DFT results

DFT-PBEsol gives a (001) film of ScZnIn2 (about 7 Å thick ({0001} on the underlying hexagonal axes), with Hg for the outermost In) a ⟨d_NN⟩ of 2.951 Å, a vertical distance between the top and bottom atoms of 4.956 Å and a substituent–host nearest-neighbor distance in the film of 2.970 Å.
DFT-PBEsol predicts that Pt2Ni3B2 (C2/m) has a ΔH_f of -0.28 eV/atom.